First-principles data

vdW-DF-cx gives a V_Hf^0 center in tetragonal HfZrO4 (#88) (24-atom supercell) a total magnetic moment per cell of 0.065 Bohr magnetons and a largest single-site spin moment (m_max) of 0.026 Bohr magnetons.
DFT-PBE gives trigonal Ag2CuAl3 (#156) a unit-cell parameter a of 2.911 angstrom and a c-axis lattice parameter of 13.08 angstrom.